Computed values

Within RPBE ΔSCF on r2SCAN+rVV10 geometries, a B atom (bonded to 3 Cl, and to O of the surface) of intact adsorbed BCl3 on Ir(111), with a quarter layer of O in fcc hollows (2×2) (coverage 0.98 per nm²) (remark: its lab check passed, but had no case like this; partly dissociated, with a bond stretched by over 18%; a bond of the surface opens) is found to have a core-level B 1s binding energy (from the Fermi level, calibrated to one measured line) of 191.32 eV.
Within r2SCAN ΔSCF on r2SCAN+rVV10 geometries, a B atom (in B2H5; bonded to 3 H and B, and to O of the surface) of reacted B2H6 (split into B2H5 (on O) and H (on Ga)) on amorphous InGaZnO4 with 6.9 OH per nm² (coverage 0.86 per nm²) (remark: its lab check passed, but had no case like this; one small patch, and a learned potential made the glass; the surface is metastable, as it has a lower form; other products may be lower) is found to have a core-level B 1s binding energy (from the vacuum level of the adsorbate-free surface, calibrated to one measured line) of 196.63 eV.
A B atom (bonded to 4 H and B; one of 2 alike) of intact adsorbed B2H6 on bare, unpassivated (-111) surface of the monoclinic polymorph of HfO2 (adsorbed at a surface density of 0.76 × 10¹⁴ per cm²) was studied in r2SCAN ΔSCF on r2SCAN+rVV10 geometries (remark: its lab check passed, but had no case like this; at best metastable, as a reacted form is lower), where its core-level B 1s binding energy (from the vacuum level of the adsorbate-free surface, calibrated to one measured line) equals 196.04 eV.
Within HSE06 ΔSCF on r2SCAN+rVV10 geometries, a B atom (in BCl2; bonded to 2 Cl, and to C of the surface) of reacted BCl3 (split into CH3BCl2 (with CH3 from the slab, with no bond to the surface) and Cl (on Si)) on amorphous SiO2 with 4.1 Si-CH3 per nm² (coverage 0.69 per nm²) (remark: its lab check passed, but had no case like this; one small patch, and a learned potential made the glass; other products may be lower) is found to have a core-level B 1s binding energy (from the vacuum level of the adsorbate-free surface, calibrated to one measured line) of 197.67 eV.
Within r2SCAN ΔSCF on r2SCAN+rVV10 geometries, a B atom (in BBr2; bonded to 2 Br, and to 3 Cu of the surface) of reacted BBr3 (split into BBr2 (on Cu) and Br (on Cu)) on pristine copper (111) substrate (adsorbed at a surface density of 1.14 × 10¹⁴ per cm²) (remark: its lab check passed, but had no case like this; other products may be lower) is found to have a core-level B 1s binding energy (from the Fermi level, calibrated to one measured line) of 189.98 eV.
Within PBEsol ΔSCF on r2SCAN+rVV10 geometries, a B atom (in BCl2; bonded to 2 Cl, and to 2 Rh of the surface) of reacted BCl3 (split into BCl2 (on Rh) and Cl (on Rh)) on bare Rh(111) (coverage 1.01 per nm²) (remark: its lab check passed, but had no case like this; other products may be lower) is found to have a core-level B 1s binding energy (from the Fermi level, calibrated to one measured line) of 190.21 eV.
Within RPBE ΔSCF on r2SCAN+rVV10 geometries, a B atom (in B2H5; bonded to 3 H and B, and to 3 Mo of the surface) of reacted B2H6 (split into B2H5 (on Mo) and H (on Mo)) on bare Mo(110) (coverage 0.89 per nm²) (remark: its lab check passed, but had no case like this; other products may be lower) is found to have a core-level B 1s binding energy (from the Fermi level, calibrated to one measured line) of 189.47 eV.
Within HSE06 ΔSCF on r2SCAN+rVV10 geometries, a B atom (bonded to 3 Cl, and to N of the surface) of intact adsorbed BCl3 on a-Si3N4 with 4.3 NH2 sites and 4.3 NH sites per nm² of surface (adsorbed at a surface density of 0.86 × 10¹⁴ per cm²) (remark: its lab check passed, but had no case like this; one small patch, and a learned potential made the glass; the surface is metastable, as it has a lower form) is found to have a core-level B 1s binding energy (from the vacuum level of the adsorbate-free surface, calibrated to one measured line) of 196.23 eV.
Within PBEsol ΔSCF on r2SCAN+rVV10 geometries, a B atom (bonded to 3 H, and to 3 Ru of the surface) of intact adsorbed BH3 on Ru(0001) with a quarter monolayer of atomic oxygen adsorbed at hcp hollows in a (2×2) arrangement (adsorbed at a surface density of 0.99 × 10¹⁴ per cm²) (remark: its lab check passed, but had no case like this; at best metastable, as a reacted form is lower) is found to have a core-level B 1s binding energy (from the Fermi level, calibrated to one measured line) of 188.63 eV.
Within r2SCAN ΔSCF on r2SCAN+rVV10 geometries, a B atom (bonded to 3 Br, and to O of the surface) of intact adsorbed BBr3 on hydroxylated α-Al2O3(0001) (15.3 bridging OH/nm²) (adsorbed at a surface density of 0.73 × 10¹⁴ per cm²) (remark: its lab check passed, but had no case like this; a bond of the surface opens) is found to have a core-level B 1s binding energy (from the vacuum level of the adsorbate-free surface, calibrated to one measured line) of 196.95 eV.